## vitreous Ta3N5, one N2 molecule, energetically preferred site in one glass model, centered 2.54 Å from the nearest atom of the unperturbed network, closest approach N–Ta at 2.33 Å
r2SCAN on r2SCAN+rVV10 geometries results
remark: not checked against measurements; a learned potential made the glass; bonds of the glass change; for the intact gas, which may also react with the glass
ΔE_sol (free gas → dissolved state, negative if exothermic): 1.33 eV

## hydroxylated hexagonal La2O3(0001) surface with 10.0 OH/nm², band of the Mo-O stretch of O bonded to La and Mo (one mode per cell) at the reacting site after the step O-H* + MoO2Cl2 → O-MoO2Cl* + HCl, A_cell = 1.2 nm²
PBEsol results
remark: one of several forms of this termination; the product may have lower forms
average length of the bonds undergoing the stretching vibration: 1.758 Å

## α-aluminum oxide (R-3c, #167), calcium substituting for aluminum (Ca_Al), charge +1, spin 1, about C1 symmetry, nucleus: Al with 6 O at 1.80 to 2.12 Å, 2.12 Å from the atom with the most spin
HSE06 results
remark: the isotropic part lacks core polarization
isotropic ²⁷Al HFCC: -12.6 MHz
²⁷Al dipolar hyperfine coupling b (A_∥ = a_iso + 2b): 0.30 MHz

## gaseous GaF3(C2H4), name: (ethylene)trifluorogallium
G0W0@ωB97X-D3(BJ)//ωB97X-D3(BJ) results
remark: not checked against measurements
binding energy of the occupied level numbered 2 from the HOMO, degenerate sets counted once: 14.2 eV
binding energy of the occupied level numbered 3 from the HOMO, degenerate sets counted once: 14.2 eV
binding energy of the occupied level numbered 4 from the HOMO, degenerate sets counted once: 14.9 eV
binding energy of the occupied level numbered 5 from the HOMO, degenerate sets counted once: 15.1 eV
binding energy of the occupied level numbered 6 from the HOMO, degenerate sets counted once: 15.4 eV
binding energy of the occupied level numbered 7 from the HOMO, degenerate sets counted once: 16.7 eV

## amorphous In-Zn mixed oxide with a molar In-to-Zn ratio of 1:1, O atom (neighbours Zn at 1.93 Å (which has 4 O), Zn at 2.04 Å (4 O), In at 2.20 Å (5 O), In at 2.43 Å (6 O); 2.5 Å from the defect) at an O vacancy holding one H (charge +1; as H on metal; the missing O was bonded to 2 In and 2 Zn; nearest metals Zn at 1.9 Å, In at 2.1 Å, In at 2.2 Å, Zn at 2.3 Å and Zn at 3.0 Å)
LAK ΔSCF on r2SCAN geometries results
remark: not checked against measurements; a learned potential made the glass; without the cell's charged background, about 0.2 eV higher per unit of positive charge
O 1s BE shift vs. mean O BE of the defect-free film: 0.27 eV

## PtAl2 (platinum dialuminide) (Fm-3m, #225), cadmium substituting for platinum (Cd_Pt), chemical-potential range limited by precipitation of the pure elements or by vacancies forming spontaneously, without other compounds as competing phases
RPBE on r2SCAN geometries results
remark: not checked against measurements
solution energy of Cd under Pt-rich conditions, relative to bulk Cd: 3.23 eV
solution energy of Cd under Al-rich conditions, relative to bulk Cd: 0.59 eV

## RhSi (Pnma), Cu migration by the vacancy mechanism, on Rh's site, paired with a vacancy of Rh, axes b < a < c
RPBE on r2SCAN geometries results
remark: the same calculation in r2SCAN missed its lab check; an upper bound
extrinsic diffusion activation energy (fixed vacancy concentration): 2.36 eV

## amorphous Si2N2O surface bearing 1.7 NH2 groups, 3.4 OH groups and 3.4 NH groups per square nanometer, etch step (*O)2Si(OH)2 + H2O(g) + H2O(g) → (*O)Si(OH)3 + *OH + H2O(g) (H2O breaking the Si-O back bond, with a second H2O as the proton's relay; once the site has reacted with 1 H2O), at the Si atom initially coordinated to four O atoms at 1.61, 1.62, 1.64 and 1.65 Å, breaking the 1.65 Å bond, 1.18 nm² supercell
rev-vdW-DF2//r2SCAN+rVV10 results
remark: r2SCAN+rVV10 missed its lab check on barriers; a higher saddle may lie on the way; its edge-sharing tetrahedra may be unusually reactive; one patch of a glass that a learned potential made; one site of one small amorphous model; the reference surface relaxed to a lower form; the surface is metastable, as it has a lower form
activation energy from the adsorbed state: 1.36 eV
transition-state energy relative to the separated reactants: -0.03 eV
reverse activation barrier with respect to the adsorbed final state: 1.15 eV

## F loss from MoF5* to give MoF4* and F* on the Si-terminated (112) facet of tetragonal-phase MoSi2 already covered by 14.5 F adatoms per nm², lateral cell area: 1.24 nm²
r2SCAN+rVV10//rev-vdW-DF2 results
remark: the same calculation in rev-vdW-DF2 missed its lab check on clean surfaces' barriers; the layer has a lower arrangement that the search missed; the surface itself rearranges; counts from the reactant's rearranged layer; the top may be too high, as its layer is in a higher form than the reactant's; may include a further rebuilding of the surface
transition-state level on the energy profile, with the gas-phase reactant as zero: -0.04 eV

## Ir(100) with adsorbed cyclo-C(CH2O)CHCHCHCH
optB88-vdW//rev-vdW-DF2 results
remark: the same calculation in rev-vdW-DF2 missed its lab check
formation energy referenced to gas-phase H2O, CH4 and H2: 4.13 eV

## a free-standing (101) film of 6 cation layers cut from tetragonal (P42/nmc) Hf0.5Zr0.5O2, indexed on a 3.6 × 3.6 × 5.2 Å cell, Hf and Zr in alternate planes, bare, doped with 1 Ce for Hf per 45 Å² cell, dopants in the second cation layer
r2SCAN+rVV10 results
remark: not checked against measurements
mean bond-vector displacement upon doping in cation plane 1 from the face nearest the dopants: 0.25 Å
mean bond-vector displacement upon doping in cation plane 2 from the face nearest the dopants: 0.16 Å
mean bond-vector displacement upon doping in cation plane 3 from the face nearest the dopants: 0.06 Å
mean bond-vector displacement upon doping in cation plane 4 from the face nearest the dopants: 0.02 Å
mean bond-vector displacement upon doping in cation plane 5 from the face nearest the dopants: 0.01 Å
mean bond-vector displacement upon doping in cation plane 6 from the face nearest the dopants: 0.01 Å

## adsorbate-free W(110), surface W atom (bonded to 10 W, and to C and Al of the adsorbate; 0.1 Å above the adsorbate-free surface's top heavy atom) beside intact adsorbed AlMe2(OiPr), surface coverage 0.88 nm⁻²
RPBE ΔSCF on r2SCAN+rVV10 geometries results
remark: its lab check passed, but had no case like this; at best metastable, as a reacted form is lower
E_B(W 4f7/2) (E_F = 0, calibrated to one experimental line): 31.31 eV
W 4f7/2 relative binding energy (substrate line set to zero): -0.08 eV

## six-coordinated surface site of GaF3(01-12), reaction Ga* + 3 F* + TMEDA(g) → Ga vacancy + GaF3(TMEDA)(g) (TMEDA = tetramethylethylenediamine) at a top Ga atom (originally bonded to 6 F), A = 2.01 nm² per surface cell
rev-vdW-DF2//r2SCAN+rVV10 results
remark: not checked against measurements
ΔE_rxn per atom removed (overall reaction): 1.60 eV

## BN (boron nitride) (F-43m, #216), sulfur diffusing interstitially, path: the lowest for long-range travel, charge +2
PBEsol results
remark: a change of spin could lower the barrier; not checked against measurements
migration barrier E_m: 4.45 eV

## SiO2-on-silicon system with (111) substrate orientation, Si atom (bonded to 4 Si at 2.31 to 2.35 Å; 4.0 Å from the defect's centre; 4.2 Å into the Si from the interface) at a Si vacancy (charge -1; spin moment 1 μB; 0.9 Å into the Si from the interface) in a stack
PBEsol ΔSCF on HSE06 geometries results
remark: atoms' shifts narrowly missed their lab check; one small model of the interface; the carrier is trapped on other atoms nearby; the frozen core made Si's shifts 12% too large in test molecules
screening contribution to the Si 2p binding-energy shift with respect to the average inside the silicon without the defect: 0.03 eV

## N_O + H near the interface of amorphous SiO2 on amorphous InGaZnO4, distance from interface 1 into the amorphous InGaZnO4: 3.0 Å
r2SCAN results
remark: one site in one model; a metastable level in HSE06; the glass itself may hold the carrier; the passivant doesn't stay bonded at the defect; the same calculation in HSE06 missed its lab check
(+1/0) charge transition level above the a-InGaZnO4 VBM: 0.75 eV

## 3C-silicon carbide (F-43m, #216), chlorine substituting for carbon (Cl_C), spin-polarized, total moment 0 μB at charge state +3 and 1 μB at charge state +2
r2SCAN results
remark: such barriers missed their lab check, and real ones can be far lower
activation barrier for capture of an electron at charge +3, Marcus model: 0.72 eV
classical barrier to hole trapping by the defect in charge state +2, from configuration-coordinate curves: 1.18 eV
Marcus barrier height for hole trapping at the defect with charge +2: 1.33 eV

## H2O* decomposition to OH* + H* over Rh(211) in the presence of coadsorbed ethylcyclopentadienyl (EtCp) at 1.7 nm⁻², lateral cell area: 1.78 nm²
optB88-vdW//rev-vdW-DF2 results
remark: the same calculation in rev-vdW-DF2 missed its lab check on clean surfaces' barriers; the clean surface's cell may differ in width
ΔE_a,app (covered − clean), with gas-phase reference states: 0.11 eV

## C (Fd-3m), Co on C's site, charge 0, spin 1/2, about C2v symmetry, nucleus: C with 3 C at 1.51 to 1.52 Å and 1 Co at 1.75 Å, 1.75 Å from the atom with the most spin, mean of 2 alike
r2SCAN on HSE06 geometries results
N↑ − N↓ in the atom's Voronoi cell: -0.008 electrons

## SiHCl2 adsorbed on Ni-terminated δ-Ni2Si(100) (axes b < a < c) precovered with 22.9 Ni per nm², lateral cell area: 1.05 nm²
rev-vdW-DF2 results
remark: this method missed its lab check on clean surfaces
formation energy referenced to gas-phase HCl, SiH4 and H2: -4.08 eV
coverage-induced change in adsorption energy from the clean surface (positive if weaker): -0.70 eV

## the aqueous cleavage of the Ga-N bond of GaF2(H2O)-NHGa(OH)2(H2O) (a cluster model of GaN) by OH⁻, 3 further explicit waters, etchant at 1 mol/L, hydrolysis
r2SCAN-D4/SMD//B3LYP-D4 results
remark: this method missed its lab check; includes the metal's uptake of water; the metal may hold too few waters; forms with a further bridge, which can be much lower, were left out
Gibbs free energy of the reactant complex relative to the separated reactants at 25 °C: -64.6 kJ mol⁻¹
free energy change from the separate reactants to the Ga-N bond-breaking transition state at 25 °C: -11.0 kJ mol⁻¹
Gibbs free energy of the product complex relative to the separated reactants at 25 °C: -73.4 kJ mol⁻¹

## a shorted capacitor of polar (Pca21) HfO2 (111) between Cr(111) electrodes, 6 cation planes thick, bcc Cr strained to fit the film, abrupt single-domain model, polarization counted from cubic fluorite
PBEsol on r2SCAN+rVV10 geometries results
remark: the same calculation in HSE06 missed its lab check; the electrode is strained by up to 5.6%; sensitive to spin
conduction-band offset from the electrode Fermi level (P away from the interface): 1.17 eV
conduction-band offset from the electrode Fermi level (P toward the interface): 1.58 eV
p-type SBH (polarization away from the interface): 3.24 eV
Φ_p (P pointing toward the interface): 2.83 eV

## α-cristobalite SiO2(101) with 4.9 single silanols per nm², band of the bend of CH bonded to two C (mixed with the C-C stretch of CH bonded to two C; O-C stretch of CH3 bonded to O; the 3rd highest in wavenumber of 8 such; one mode per cell) at the reacting site after the step O-H* + SiPh(OMe)3 → O-SiPh(OMe)2* + MeOH, 1.6 nm² cell
rev-vdW-DF2 results
remark: not checked against measurements; the product may have lower forms
out-of-plane IR intensity per cell: 140 km/mol

## amorphous In-Ga mixed oxide with a molar In-to-Ga ratio of 1:2, Ga atom (bonded to 4 O; 3.15 Å from the defect) at interstitial H (charge -1; as H on metal; nearest metals Ga at 1.8 Å, In at 2.0 Å, In at 2.7 Å, Ga at 3.2 Å and In at 3.4 Å)
HSE06 on r2SCAN geometries results
remark: such values missed their lab check; a learned potential made the glass; usually not the lowest form at this charge
⁷¹Ga quadrupole coupling C_Q (eQV_zz/h): 25.6 MHz